Computed values

## gaseous AlMe2(NC4H8), name: dimethyl(pyrrolidino)aluminium
CCSD(T)//ωB97X-D3(BJ) results
remark: not checked against measurements; the ion is at best metastable
adiabatic electron affinity: -0.14 eV
anion vertical detachment energy: 0.53 eV

## gaseous TiCl4(OH2), name: aquatetrachlorotitanium
ωB97M-V//ωB97X-D3(BJ) results
remark: not checked against measurements; unsure, as CCSD(T) disagrees
adiabatic electron affinity: 3.10 eV